Computed values

| crystal | symmetry | case | theory | magnetization M [μB per atom] |
|---|---|---|---|---|
| RbMgCrCl6 | P312 | magnetic ordering: ferromagnetic | PBEsol | 0.33 |
| LuCrO4 | C2/c | using the LuMoO4 cell parameters | r2SCAN | 0.17 |